Simulation summary

With PBEsol+D3, we obtain for a neutral magnesium-site vacancy (VMg) (site 2 of 3) in ordered Mg0.5Cd0.5S (P3m1) (48-atom supercell, referenced to the pure elements) (remark: doubtful: it includes the strain energy of another functional's geometry) a defect formation energy of 6.1 eV.

Calculations on a neutral carbon-site vacancy (VC) (site 2 of 2) in Zr5C4N (C2/m) (periodic cell with 30 atoms) with r2SCAN+D3(BJ) yield a density of states within about 0.4 eV of the Fermi level of 0.210 states/eV per atom.

Calculations on a neutral copper-on-palladium antisite (CuPd) (site 3 of 5) in TaPd14Cu (P4/mmm) (periodic cell with 32 atoms) with r2SCAN+SOC yield a density of states within about 0.4 eV of the Fermi level of 0.912 states/eV per atom.

With HSE06, we obtain for Pd6Se7Cl (Pm) (close pair) (remark: doubtful: it includes the strain energy of another functional's geometry) an interaction energy of the pair (negative for attraction) of 0.123 eV.